- InCoF6 (R-3): rMS-RPBEl (remark: doubtful: it includes the strain energy of another functional's geometry) enthalpy of formation -1.9 eV per atom
- W7O6F30 (R-3): r2SCAN+rVV10 enthalpy of formation -2.8 eV per atom
- hexagonal Ru2Si (P6_3/mmc): SevenNet-0 (machine-learned potential) enthalpy of formation -0.3 eV per atom
- LuCu4 (I4/m): BEEF-vdW enthalpy of formation -0.1 eV per atom
- tetragonal SnCd4O5 (I4): DFT-LDA (remark: doubtful: it includes the strain energy of another functional's geometry) enthalpy of formation -1.2 eV per atom
- orthorhombic Hg2SnSTe2 (Imm2): vdW-DF2 (remark: doubtful: it includes the strain energy of another functional's geometry) enthalpy of formation 0.0 eV per atom
- Pb2HgSnS4 (Pmm2): r²SCAN enthalpy of formation -0.4 eV per atom
- rhombohedral Nb2Pb2BaO8 (R3m): DFT-LDA (remark: doubtful: it includes the strain energy of another functional's geometry) enthalpy of formation -2.5 eV per atom
- Al4Se4BrClI2 (P1): PET-OMAD-S (machine-learned potential) (remark: doubtful: it includes the strain energy of another functional's geometry) enthalpy of formation -0.9 eV per atom
- monoclinic Cu5S (C2/m): WC enthalpy of formation 0.1 eV per atom
- orthorhombic Al10Cu2Au3Pt (Amm2): TM (remark: doubtful: it includes the strain energy of another functional's geometry) enthalpy of formation -0.2 eV per atom
- Mn3PtPdNi7 (Fmmm): r²SCAN enthalpy of formation -0.3 eV per atom